Calculated properties

We ran ωB97X-D3(BJ) on gaseous RuCl2(OH)⁻ (quintet, anion of: dichloro(hydroxo)ruthenium) and found that its ZPE is 0.380 eV, its lowest normal-mode frequency (harmonic) is 59 cm⁻¹ and its highest harmonic frequency is 3886 cm⁻¹.

When gaseous ZrMe2⁺ (doublet, cation of: dimethylzirconium) is calculated with ωB97X-D3(BJ), the ZPE is 1.822 eV.